Calculated properties

| compound | space group | method | λ at the reflectance dip [nm] | reflectivity at the dip [%] |
|---|---|---|---|---|
| LuNiPb | P-62m | r²SCAN | 510 | 46 |